Calculated properties

Compound; Case; Theory; Closest-contact distance between adsorbate W and surface H atoms not bonded to each other [Å]
W(NtBu)2(NMe2)2 adsorbed on β-Si3N4(0001) with 6.0 NH2 and 6.0 NH per nm²; coverage 0.67 per nm², intact; r2SCAN+rVV10; 3.46